Calculations on Ta<sub>7</sub>Co<sub>6</sub> mu phase with r2SCAN meta-GGA yield a magnetic moment of 0.08 μ_B/atom. Calculations on La<sub>5</sub>IrGe<sub>2</sub> [Pnma] with r2SCAN meta-GGA yield a magnetic moment of 0.02 μ_B/atom. With r2SCAN meta-GGA, we obtain for Ti<sub>12</sub>AuIn<sub>3</sub> [P4/mmm] a magnetic moment of 1.09 μ_B/atom. Calculations on Zr<sub>2</sub>MnFe [Fm-3m] with r2SCAN meta-GGA yield a magnetic moment of 0.95 μ_B/atom. With r²SCAN+U, we obtain for Pb2VO(AsO4)2 [P21/c] a magnetic moment of 0.07 μ_B/atom. Calculations on CeAc4N5 [I4] with r2SCAN meta-GGA yield a magnetic moment of 0.00 μ_B/atom. Calculations on Fe<sub>2</sub>B<sub>2</sub>O<sub>5</sub> [P-1] with r²SCAN+U yield a magnetic moment of 0.00 μ_B/atom. Calculations on VSb(SeO3)4 [P21/c] with r2SCAN meta-GGA yield a magnetic moment of 0.11 μ_B/atom. Calculations on MnCr2GeSe6 [R3] with r2SCAN meta-GGA yield a magnetic moment of 0.00 μ_B/atom. Calculations on Y<sub>6</sub>IrSb<sub>2</sub> [P-62m] with r²SCAN+rVV10 yield a magnetic moment of 0.37 μ_B/atom. With r2SCAN meta-GGA, we obtain for Ba<sub>2</sub>BiIrO<sub>6</sub> [P-1] a magnetic moment of 0.00 μ_B/atom. With r2SCAN meta-GGA, we obtain for CrNi<sub>5</sub> [Cmmm] a magnetic moment of 0.85 μ_B/atom. Calculations on Sc<sub>5</sub>Co<sub>2</sub>Te [I4/mcm] with r2SCAN meta-GGA yield a magnetic moment of 0.13 μ_B/atom. With r2SCAN meta-GGA, we obtain for Sc<sub>6</sub>ZrIn<sub>5</sub> [Immm] a magnetic moment of 0.22 μ_B/atom. With r²SCAN+U, we obtain for pyrochlore Hg<sub>2</sub>Co<sub>2</sub>SF<sub>6</sub> a magnetic moment of 0.00 μ_B/atom. With r2SCAN meta-GGA, we obtain for Sr2RhO5 [Pnma] a magnetic moment of 0.00 μ_B/atom.